{"formula": "YAl3N4", "sg": "Cm, #8", "case": "interstitial gold, ordered phase of the alloy", "xc": "DFT (r2SCAN)", "remark": "the guest may have taken a host atom's site; this charge state isn't settled", "Au–N nearest-neighbour bond length for charge -2 [Å]": 2.42, "Au–N nearest-neighbour bond length for charge -3 [Å]": 2.45}